Calculated properties

Task: estimate the HSE06 on r2SCAN geometries result for an O atom (bonded to 2 In, 1 Ga and 1 Zn; 3.33 Å from the defect) at an O vacancy (charge 0; the missing O was bonded to 3 In and 1 Ga; nearest metals In at 1.4 Å, Ga at 2.1 Å, In at 2.3 Å, In at 2.6 Å and Zn at 3.3 Å) in amorphous mixed oxide of indium, gallium and zinc in the atomic proportions 3:2:1 (remark: such values missed their lab check; a learned potential made the glass; it may ionize in a larger cell).
Answer: quadrupole coupling C_Q of ¹⁷O -2.94 MHz

Task: estimate the PBE0-D3(BJ) result for gaseous Be(NH2)2.
Answer: Be-N distance (centre to ligand) 1.507 Å, intrinsic atomic orbital charge on the central Be 1.57 e and Bader charge on the central Be 1.71 e

Q: What does PBEsol give for tetragonal (P42/nmc) HfO2 with Mg on 3.12% of the cation sites and compensating vacancies on 1.56% of the O sites (stress-free, one quasi-random Hf31MgO63 cell) (remark: not checked against measurements; the tetragonal cell is distorted, and is tetragonal only on average; the cell is held, and may deform if free)?
A: The mean optical permittivity is 5.09.

Q: What does r2SCAN give for fluorine interstitial (F_i) in low-density amorphous InGaZnO4, density 5.53 g/cc (fluoride site at q = -1, F–Zn bond lengths 1.96, 2.09 and 2.18 Å, EF at the CBM, referenced to ½F2) (remark: a learned potential made the glass; not checked against measurements; one site in one model; includes a lasting rearrangement of the glass)?
A: The formation energy (charge -1) is -3.55 eV.

Task: estimate the HSE06-D3(BJ)//r2SCAN+rVV10 result for the reaction Cl* + H* → HCl(g) (recombinative desorption) at two neighbouring top atoms (C-Cl and C-H) on otherwise H-terminated 4H-SiC(000-1) (surface supercell of 0.98 nm²) (remark: r2SCAN+rVV10 missed its lab check on barriers; the saddle may be that of another motion).
Answer: overall barrier (largest rise from any state to a later one, desorption included) 3.69 eV

Q: What does r2SCAN ΔSCF on r2SCAN+rVV10 geometries give for an O atom (in C2H2F3O2; bonded to H and C) of reacted CF3COOH (turned into C2H2F3O2 (with H from the slab, on Ru)) on Ru(0001)-(1×1)-H with H in all fcc hollows (surface concentration Γ = 0.99 nm⁻²) (remark: its lab check passed, but had no case like this; other products may be lower)?
A: The core-level O 1s binding energy (from the Fermi level, calibrated to one measured line) is 533.08 eV.

Q: What does harmonic transition-state theory on optB88-vdW//rev-vdW-DF2 give for TiI4(ads) → TiI3(ads) + I(ads) on Si-terminated C54-phase TiSi2(111) (remark: the same calculation in rev-vdW-DF2 missed its lab check on barriers; the saddle has no imaginary mode on a rigid slab; the saddle is mainly another motion than the bond's breaking)?
A: The log10 of the forward rate constant in s⁻¹ (200 °C) is 12.0, the log10 of the forward rate constant in s⁻¹ (300 °C) is 12.1, the log10 of the forward rate constant in s⁻¹ (400 °C) is 12.1, the log10 of the backward rate constant in s⁻¹ (300 °C, per site at unit coverages) is 6.4 and the log10 of the reaction probability per collision from the gas (300 °C) is 0.0.

Q: What does r2SCAN give for the Σ17(334)[1-10] STGB in fcc Cu (remark: a lower structure may exist; may depend on the cell's size)?
A: The shortest Cu-Cu distance is 2.36 Å.

Task: estimate the optB88-vdW//r2SCAN+rVV10 result for the reaction O-H* + Mo(NMe2)4 → O-Mo(NMe2)3* + HNMe2 (Mo(NMe2)4 = tetrakis(dimethylamido)molybdenum) at a full inhibitor layer of acetic acid (bound by AcOH + OH* → C2H3O2* + H2O; 3.4 per nm²), less one molecule per cell, on non-crystalline SiO2 with 4.1 surface OH groups per square nanometer (supercell area of 1.45 nm²) (remark: not checked against measurements; one patch of a glass that a learned potential made; the slab has a lower form).
Answer: reaction energy (from the separated reactants to the adsorbed products) -1.85 eV and reaction energy (from the separated reactants to the separated products) -0.77 eV

Task: estimate the r2SCAN ΔSCF on HSE06 geometries result for an O atom (bonded to 1 Si at 1.64 Å and 1 Hf at 1.96 Å with an angle of 128°; 2.0 Å into the amorphous SiO2 from the SiO2/HfO2 interface nearest the channel's upper face) in a stack of HfO2/SiO2 (IL)/Si(001) (remark: atoms' shifts narrowly missed their lab check; one small model of the interface; a final state kept from drawing electrons into an empty level).
Answer: core-level O 1s binding-energy shift (relative to the mean line inside the amorphous SiO2 on the channel's upper face) -0.70 eV

Task: estimate the r2SCAN+rVV10//rev-vdW-DF2 result for the splitting of surface-bound NH3 into surface-bound NH2 and H on the molybdenum (110) surface already carrying 1.7 cyclopentadienyl ligands per square nanometer (A = 1.75 nm²) (remark: the same calculation in rev-vdW-DF2 missed its lab check on clean surfaces' barriers).
Answer: activation barrier from the adsorbed reactant 0.77 eV and reverse activation barrier from the separately adsorbed products 1.79 eV

Q: What does r2SCAN+rVV10 give for a Cl atom (in Cl4Ta; bonded to Ta, and to W of the surface; one of 3 alike) of reacted TaCl5 (split into Cl4Ta (on W) and Cl (on W)) on bare W(110) slab (surface concentration Γ = 0.88 nm⁻²) (remark: other products may be lower)?
A: The bond length Cl-Ta is 2.46 Å, the bond length Cl-W (to the surface) is 2.51 Å and the height above the adsorbate-free surface's top heavy atom is 2.6 Å.